At the HISS level, CoNi8 in I4/mmm shows a calculated energy gap of 0.0 eV.
According to TASK, Cu2HgTiSSe3 in Cm (+1.5% shear strain between [001] and [010]) has a calculated energy gap of 0.4 eV.